Simulation summary

Bi2InSe4Cl (C2/m, no. 12) / MS-PBEl / harmonic mean of the directional hole effective masses: 0.403 m0
Ti2HfC (P63/mmc, no. 194) / optB86b-vdW / average volume per atom: 15.1 A^3/atom
ZrMn2As2 (I4/mmm, no. 139) / MACE-MPA-0 (machine-learned potential) (remark: doubtful: it relaxed to a cell whose proportions differ from the given one's by over 8%) / GH: 41.64 GPa / aggregate Young's modulus Y (VRH): 113.4 GPa / C11: 177.1 GPa / C12: 121.5 GPa / C13: 118.3 GPa / C33: 158.6 GPa
Ag2CuTaTe4 (P-42m) / rev-vdW-DF2 / harmonic mean of the directional hole effective masses: 0.540 m0
IrRuPt2O8 (Immm, no. 71) / HSEsol (remark: doubtful: the cells may be in different spin or electronic states, so their differences needn't come from the stated change) / computed band-gap energy: 0.78 eV
Ba2CuAu (P63/mmc, no. 194) / hybrid DFT (HSE06) / density of states within about 0.2 eV of the Fermi energy: 0.502 states/eV per atom
ordered CaS0.25Se0.75 (Cmmm, no. 65), (001) in-plane biaxial strain of -3.6% / DD-RSH-CAM / computed band-gap energy: 3.32 eV
CaYIr4 (F-43m, no. 216), (001) in-plane biaxial strain of +2% / DFT (r2SCAN) / lowest ω_opt(Γ) (< 0 if imaginary): 54.41 cm-1
fluorite-type PtAl2 (Fm-3m), +3.38% shear strain between [001] and [110] / hybrid DFT (HSE06) / density of states within about 0.2 eV of the Fermi energy: 0.337 states/eV per atom / average band velocity magnitude at EF: 11.58 10⁵ m/s / strain energy per atom: 4.385 meV atom⁻¹ / shear stress: 2.020 GPa
MgCdZnS3 (Cm, no. 8) / DFT (r2SCAN) / unit-cell edge length a: 13.23 Å / unit cell dimension b: 3.973 Å / cell length c: 5.657 Å / ρ_calc: 3.683 g/cm3 / mean nearest-neighbour (NN) spacing: 2.391 Å / average distance from S to its 4 nearest neighbors: 2.444 Å
Li2BiSbSe4 (P2/m, no. 10) / hybrid DFT (HSE06) / unit-cell edge length a: 6.965 Å / unit cell dimension b: 4.067 Å / cell length c: 7.043 Å / ρ_calc: 5.838 g/cm3 / mean nearest-neighbour (NN) spacing: 2.833 Å / angle between the a and c axes of the conventional cell: 109.7 degrees
Ti2V3S4Se6 (P3m1, no. 156) / TASK / density of states within about 0.4 eV of the Fermi energy: 0.419 states/eV per atom / spin polarization ratio near the Fermi energy: 71.34 % / largest local spin magnetic moment μ_spin: 1.635 μB